Simulation summary

## nitrogen incorporated in place of oxygen in the amorphous In2O3 network, at an O position whose bonds to In were 2.12, 2.12, 2.18 and 2.25 Å long before the defect was created
HISS results
remark: a learned potential made the glass; not checked against measurements, and a related check on crystals missed; a single hole may be bound too weakly; one site in one model
defect correlation energy U_eff: -0.57 eV

## O2 as a molecular interstitial in an amorphous oxide with cation composition In:Zn = 1:1, at a site beside a void where it rests at charge 0 as a triplet O2 molecule, with O bonded to In at 2.39 Å, and O bonded to In at 2.64 Å
HSE06 (relaxed in HSE06) results
remark: a learned potential made the glass; not checked against measurements, and a related check on crystals missed; one site in one model
defect correlation energy U_eff: 0.22 eV

## interstitial O in amorphous In-Ga-Zn oxide (In:Ga:Zn = 1:3:6), at a site where it rests at charge 0 as a peroxide ion, with O bonded to Ga at 1.94 Å, Ga at 1.97 Å, Zn at 2.35 Å, and O bonded to Zn at 2.06 Å, Zn at 2.32 Å, Zn at 2.49 Å
HSE06 (relaxed in HSE06) results
remark: a learned potential made the glass; not checked against measurements, and a related check on crystals missed; one site in one model; a lower form of another sort isn't counted
defect correlation energy U_eff: -0.83 eV

## an interstitial O2 molecule in amorphous In-Ga oxide (In:Ga = 1:1), at a site beside a void where it rests at charge 0 as a triplet O2 molecule, with O bonded to In at 2.43 Å, and O bonded to In at 2.42 Å
DFT-HSE06 results
remark: a learned potential made the glass; not checked against measurements, and a related check on crystals missed; one site in one model
defect correlation energy U_eff: 0.77 eV

## molecular O2 at an interstitial site in a-InGaZnO4, at a site beside a void where it rests at charge 0 as a triplet O2 molecule, with O bonded to Zn at 2.47 Å, and O bonded to In at 2.52 Å, In at 2.59 Å
DFT-r2SCAN results
remark: a learned potential made the glass; not checked against measurements, and a related check on crystals missed; one site in one model
defect correlation energy U_eff: 0.33 eV

## N dopant at the O site of amorphous Ga-Zn-O with cation ratio Ga:Zn = 2:1, O site, originally CN = 3 with r(O–Ga) = 1.84, 1.88 Å and r(O–Zn) = 1.96 Å
HSE06 (relaxed in HSE06) results
remark: a learned potential made the glass; not checked against measurements, and a related check on crystals missed; one site in one model
defect correlation energy U_eff: -0.21 eV

## O2 molecule at an interstitial site in amorphous InGaZnO with an In:Ga:Zn ratio of 2:1:1, at a site beside a void where it rests at charge 0 as a triplet O2 molecule, with O bonded to no metal, and O bonded to Zn at 2.38 Å, In at 2.63 Å
HSE06 (relaxed in HSE06) results
remark: a learned potential made the glass; not checked against measurements, and a related check on crystals missed; one site in one model
defect correlation energy U_eff: -0.24 eV

## near-interfacial O_i defect in an a-Al2O3/a-InGaZnO4 stack, 0.8 Å into the amorphous InGaZnO4 from interface 1, bonded to 1 O at charge +2, bonded to 1 Al + 1 Ga + 1 Zn at charge -2
DFT-HSE06 results
remark: one site in one model; this method missed its lab check
U_eff (q = +1): 0.47 eV